Simulation summary

reaction between AlH₂ and Ni(tmeda)Cl₂ giving AlH₂Cl and Ni(tmeda)Cl on the Al/Ni-terminated (110) facet of NiAl (all species adsorbed), tmeda: tetramethylethylenediamine
functional: rev-vdW-DF2
remark: this method puts whole depositions too far uphill
reaction energy with each species adsorbed separately: -1.45 eV

gas-phase dissociative ionization e⁻ + GaMePh → GaPh⁺ + CH3 + 2 e⁻
functional: B2GP-PLYP-D3(BJ)//ωB97X-D3(BJ)
remark: not checked against measurements
0 K thermochemical threshold energy: 8.97 eV

Br–H bond cleavage in adsorbed HBr, leaving Br* and H*, on Mo₃Si(110) with Si termination
functional: r²SCAN+rVV10//rev-vdW-DF2
remark: not checked against measurements
reaction energy with each species adsorbed separately: -1.03 eV

decomposition of surface-bound CH₃C(CH₂)OH to surface-bound CH₃C(CH)OH and hydrogen adatom on Ir(111)
functional: RPBE//rev-vdW-DF2
remark: not checked against measurements
reaction energy with each species adsorbed separately: -0.02 eV

gas-phase reaction MoOF4 + cyclo[OSiH2OSiH2OSiH2] → MoO(OSiH2OSiH2OSiH2F)F3, second reactant: a molecular model of a siloxane ring of three Si; surface modeled: silica
functional: ωB97X-D3(BJ)
Mo–F interatomic distance for the bond that reacts in the first reactant: 1.84 Å
Mayer bond order of the reacting Mo-F bond in the first reactant: 0.90
Hirshfeld charge of Mo in the first reactant: 1.13 e
R_Si–O (reacting bond in reactant 2): 1.64 Å
MBO of the reacting Si–O bond in reactant 2: 1.11
partial atomic charge (Hirshfeld) on the reacting silicon of the second reactant: 0.51 e

amorphous InGaZnO4 of low density (4.75 g/cm³), O atom (bonded to 3 In and 1 Zn; to 3 In without the defect; 2.59 Å from the defect) at an O vacancy holding one H (charge -1; as H on metal; the missing O was bonded to 2 In and 1 Ga; nearest metals Ga at 1.8 Å, In at 2.2 Å, Zn at 2.7 Å, Ga at 3.0 Å and In at 3.2 Å)
functional: LAK on r²SCAN geometries
remark: such values missed their lab check; a learned potential made the glass; it may ionize in a larger cell; metals trap two of the electrons, and in HSE06 such forms are almost never as stable as charge +1
¹⁷O quadrupole coupling C_Q (eQV_zz/h): -3.94 MHz

Mg + Ti system (two neutral atoms in free space), zero of energy at infinitely separated atoms, lowest electronic state obtained
functional: scalar-relativistic PBE0
remark: not checked against measurements
interatomic potential energy U(r) at r = 0.45 Å: 814.5 eV
interatomic potential energy U(r) at r = 0.5 Å: 595.5 eV
interatomic potential energy U(r) at r = 0.6 Å: 343.1 eV
interatomic potential energy U(r) at r = 0.7 Å: 216.7 eV
interatomic potential energy U(r) at r = 0.8 Å: 146.8 eV
interatomic potential energy U(r) at r = 0.9 Å: 101.5 eV

α-aluminum oxide, chlorine–vacancy defect pair (Cl_{O}–V_{Al}), charge +1, spin 1/2, about C1 symmetry, nucleus: O with 3 Al at 1.88 to 1.92 Å, with the most spin
functional: r²SCAN on HSE06 geometries
remark: the ground state is unsure
¹⁷O nuclear quadrupole coupling e²Qq/h: -9.07 MHz
N↑ − N↓ in the atom's Voronoi cell: 0.581 electrons

β-Si₃N₄(0001) surface with 6.0 NH₂/nm² and 6.0 NH/nm², reaction N-SiH2(NEt2)* + NH2 → N-SiH(NEt2)* + NH3 (hydrogen abstraction by a radical; following N-H* + SiH2(NEt2)2 → N-SiH2(NEt2)* + HNEt2; the grafted Si is bonded to one NH of the surface), 1.50 nm² supercell
functional: transition-state theory on HSE06-D3(BJ)//r²SCAN+rVV10 with a ωB97M-V cluster correction
remark: not checked against measurements
log10(r/s⁻¹) per free site from the gas at 1 Torr and 100 °C: 3.6
log10(r/s⁻¹) per free site from the gas at 1 Torr and 200 °C: 3.6
log10(r/s⁻¹) per free site from the gas at 1 Torr and 300 °C: 3.6
log10(r/s⁻¹) per free site from the gas at 1 Torr and 400 °C: 3.6
log10(k/s⁻¹) from the adsorbed state at 100 °C: 9.7
log10(k/s⁻¹) from the adsorbed state at 200 °C: 10.1

gaseous AlF3(NCMe), name: (acetonitrile)trifluoroaluminium
functional: ωB97X-D3(BJ)
Hirshfeld charge on Al: 0.62 e
charge on each fluorine atom by Hirshfeld partitioning: -0.32 e
Hirshfeld charge on the acetonitrile ligand: 0.35 e

Ba-substituted polar orthorhombic ZrO₂ with Ba on 6.25% of cation sites and 3.12% of the O sites vacant to compensate it, (001) thin film under 0% epitaxial strain, equal biaxial, one Zr₃₀Ba₂O₆₂ SQS supercell, single-domain, Cartesian 1 along the longest lattice vector of the polar cell, 3 along +P with fluorite as the zero of polarization
functional: r2SCAN meta-GGA
remark: not checked against measurements
d33,eff of a clamped film along the film normal: -4.94 pm/V

Mo(PF₃)⁺ + PF₃ dissociation channel of isolated Mo(PF₃)₂⁺
functional: ωB97M-V//ωB97X-D3(BJ)
remark: not checked against measurements; a ground state's spin is unsure
reaction energy for dissociation at 0 K: 0.86 eV